Simulation summary

vdW-DF3-opt1 predicts that a neutral Ge vacancy in Si4GeSn3 (space group Pmm2) (32-atom cell) has a density of states within about 0.4 eV of the Fermi energy of 0.215 states/eV per atom.

PBEsol predicts that Y5IrRhO12 (space group C2) has a mean bond length at the Ir site for 6-fold coordination of 1.949 Å and a mean bond length at the Rh site for 6-fold coordination of 1.977 Å.

PBEsol gives a (11-20)-oriented slab of Y2CF2 (thickness ≈ 7 Å, indices referred to the ordered cell, Bi substituted for the outermost Y) a valence band maximum below the vacuum level of 3.7 eV.

SCAN predicts that a neutral Au vacancy (next to 8 Au and 4 Nb) in NbAu4Ag (space group P4/mmm, tetragonal) (24 atoms/cell) has a density of states within about 0.4 eV of the Fermi energy of 0.500 states/eV per atom.

PBEsol predicts that the (100) surface of V2Al3 (space group P4/m) (9.0 Å film) has an E_vac − E_F of 4.0 eV.

SG4 predicts that a neutral Al vacancy in Y4Zn3Al (space group Pmmm) (32-atom cell) has a density of states within about 0.4 eV of the Fermi energy of 0.861 states/eV per atom.

PBEsol gives the (100) surface plane of TiAgIn (space group C2/m, monoclinic) (14.3 Å thick layer) a total magnetic moment per atom of 0.2 μB/atom.

HSE06 predicts that BaFe2Si2 (space group I4/mmm) has a calculated E_gap of 0.0 eV.

HSE06 gives Hg substituting for Ag in RbAg2PS2Se2 (space group C2) (1 in 8) a calculated widest gap in the density of states around E_F of 1.060 eV and a calculated gap between the highest occupied and lowest unoccupied levels of 0.000 eV.

HSE06 predicts that the (100) surface plane of K2CaSn2S4 (space group C2/m, monoclinic) (6.5 Å thick layer) has a calculated E_gap of 2.3 eV.

r²SCAN gives a neutral Cr vacancy (site 1 of 2) in Cr4SnSe8 (space group R-3m, rhombohedral) (26 atoms/cell) a density of states within about 0.4 eV of the Fermi energy of 0.415 states/eV per atom, a spin polarization near E_F of 36.44 %, a total magnetic moment per cell of 16.8 μB and a maximum local spin moment of 3.006 μB.

r²SCAN gives the (010) surface of ScBi2S4Cl (space group C2/m) (3.9 Å film) a calculated E_gap of 2.6 eV.